formula & symmetry & system & observed & method & remark & electron effective mass [m₀] \\
\hline
In3GaAl2N6 & P3m1 & - & - & DFT (PBEsol) & - & 0.11 \\
HI$_{2}$Na$_{3}$ & P4/mmm & - & - & PBE+D3(BJ) & - & 0.63 \\
GeO$_{4}$Si & P6$_{3}$ & under an applied pressure of 9 GPa & - & WC & - & 0.53 \\
In$_{6}$O$_{12}$Te & R$\bar{3}$ & - & - & DFT (PBEsol) & - & 0.17 \\
MgO & Fm-3m & -1.5% uniaxial strain along [110] & - & PW91 & - & 0.35 \\
F$_{3}$Y & Pm$\bar{3}$m & - & - & BLYP & - & 0.56 \\
H2O & P42nm & +3.6% uniaxial strain along [001] & - & DFT (LDA) & - & 0.42 \\
MgZn5O6 & P3m1 & +1.6% biaxial strain in the (10-10) plane, other dimensions held & - & vdW-DF & doubtful: the differences between the cells may be largely numerical noise or rounding & 0.21 \\
MgPbSSe & R3m & - & - & DFT (LDA) & - & 0.37 \\
Ge$_{2}$O$_{6}$TiZr & I4mm & - & - & DFT (PBE) & - & 0.45 \\
wurtzite AlSb & - & (0001) biaxial strain, ε = -4.5% & unstrained AlSb (F-43m): electron mass = 0.3 m_e (optical) & DFT (PBE) & - & 0.28 \\
Ga3AlB2N6 & P-6m2 & - & - & PBE+D3(BJ) & doubtful & 0.36 \\